First-principles data

- copper gold sulfide (CuAu3S2) (No. 166): r²SCAN+rVV10, averaged at 300 K mean hole mass 1.66 mₑ
- ZrMoP (P-62m): DFT (r2SCAN) energy of formation -1.07 eV per atom
- yttrium aluminum silicide (YAlSi) (No. 109): DFT (r2SCAN) energy of formation -0.67 eV per atom
- intermetallic LaCu2 (No. 191): r²SCAN+rVV10 spin polarisation of the current, negative for the minority spin 0.0 %, root-mean-square Fermi velocity 6.31 10⁵ m/s, lowest plasma frequency of any direction 4.40 eV, resistivity times mean free path 11.3 10⁻¹⁶ Ω m², resistivity times mean free path, along the best axis 9.9 10⁻¹⁶ Ω m², resistivity times mean free path, along the worst axis 15.6 10⁻¹⁶ Ω m²